Simulation summary

ferrite (Fe) was studied in phonons alone in PBEsol, with the spins held in order, at 300 K, where its phonon-limited electron mean free path at room temperature equals 11.0 nm and its electron-phonon resistivity ρe-ph at room temperature equals 5.92 micro-ohm cm. When it is measured, the resistivity is 10 μΩ cm (bcc, 273 K). Fe3PdN in Pm-3m was studied in phonons alone in PBEsol, with the spins held in order, at 300 K, where its phonon-limited electron mean free path at room temperature equals 5.5 nm and its electron-phonon resistivity ρe-ph at room temperature equals 30.99 micro-ohm cm.